[r2SCAN] hexagonal NiSe: energy separation to the next valence band of the same spin = 0.00 eV
[r2SCAN+U] triclinic CuFeP2O7 (P1): energy separation to the next valence band of the same spin = 1.05 eV